BEEF-vdW run on Ba3Sr3O2S4 (space group Cm) finished: heat of formation = -2.35 eV atom⁻¹
AM05 run on Ga6MgSc (space group P4/mmm) (remark: doubtful: it includes the strain energy of another functional's geometry) finished: heat of formation = -0.30 eV atom⁻¹
DFT-PBEsol run on Hf3P4 (space group I-43d) finished: heat of formation = -1.09 eV atom⁻¹
DFT-PBEsol run on Ba2MgS3 (space group P-3m1) finished: heat of formation = -1.83 eV atom⁻¹
rev-vdW-DF2 run on MoSeTe (space group Cm) (remark: doubtful: it includes the strain energy of another functional's geometry) finished: heat of formation = -0.43 eV atom⁻¹
MS-PBEl run on AsSc2Sn (space group R-3m) finished: heat of formation = -1.00 eV atom⁻¹
DFT-r2SCAN run on CsRbLi4As2 (space group Pmm2) finished: heat of formation = -0.71 eV atom⁻¹
DFT (LDA) run on Al5Ga (space group P-3m1) finished: heat of formation = 0.01 eV atom⁻¹
DFT-PBEsol run on CaMnP2Rh (space group I-4m2) finished: heat of formation = -0.97 eV atom⁻¹
r2SCAN+D3(BJ) run on Ba2O2SeTeZn2 (space group P3m1) finished: heat of formation = -1.91 eV atom⁻¹
r2SCAN+SOC run on ordered In0.5Ga0.5Y2As3 (space group Cm) (remark: doubtful: it includes the strain energy of another functional's geometry) finished: heat of formation = -1.03 eV atom⁻¹
SevenNet-0 (machine-learned potential) run on Mg2NbO6Y (space group R3) finished: heat of formation = -2.90 eV atom⁻¹
DFT-r2SCAN run on BaFScSi (space group P4/nmm) finished: heat of formation = -1.94 eV atom⁻¹
DFT-PBEsol run on CN3NbZr3 (space group Amm2) finished: heat of formation = -1.54 eV atom⁻¹
PET-OMAD-S (machine-learned potential) run on ordered Hg0.25Mg0.75S (space group P-4m2) finished: heat of formation = -1.11 eV atom⁻¹
revTPSS run on CuIr2Nb (space group I4/mmm) (remark: doubtful: it includes the strain energy of another functional's geometry) finished: heat of formation = -0.32 eV atom⁻¹
RPA@r2SCAN run on WAlB4 (space group P6/mmm) (remark: doubtful: it includes the strain energy of another functional's geometry) finished: heat of formation = -0.08 eV atom⁻¹
r2SCAN+D3(BJ) run on AlAuS2 (space group I-42d) (remark: doubtful: it includes the strain energy of another functional's geometry) finished: heat of formation = -0.76 eV atom⁻¹
DFT-r2SCAN run on Sn2CGe (space group P-4m2) finished: heat of formation = 0.58 eV atom⁻¹
DFT-PBEsol run on Cs2S2Se (space group Cmc2_1) finished: heat of formation = -0.87 eV atom⁻¹
DFT-PBEsol run on B4Ta3 (space group Immm) finished: heat of formation = -0.83 eV atom⁻¹
DFT-HSE06 run on Ag4Sc3Y (space group P4/mmm) (remark: doubtful: it includes the strain energy of another functional's geometry) finished: heat of formation = -0.29 eV atom⁻¹
OFR2 run on Ba2SrZr3O9 (space group P3m1) (remark: doubtful) finished: heat of formation = -3.41 eV atom⁻¹
DFT-r2SCAN run on ordered Ba2.5Sr0.5Zn (space group I4/mmm) finished: heat of formation = -0.09 eV atom⁻¹